Simulation summary

Within DFT-HSE06, the (010) surface of SrLaAuSTe2 in Cmcm, No. 63 (14.4 Å thick film) is found to have a CBM depth below vacuum of 2.72 eV. Within DFT-r2SCAN, the (110) surface of La2Ni3 in Cmce, No. 64 (8.8 Å thick film) is found to have a mean density of states in a window of roughly ±0.2 eV centred on EF of 0.938 states/eV per atom. Within DFT-HSE06, the (010) surface of MgCd4Se2Te3 in Cm, No. 8 (6.7 Å thick film) is found to have a computed smallest direct gap of 2.439 eV. Pb substituting for Ga (site 1 of 4) in InGa4BP6 in P1 (1 in 8) was studied in rSCAN (remark: doubtful: it includes the strain energy of another functional's geometry), where its substitutional energy equals 2.16 eV.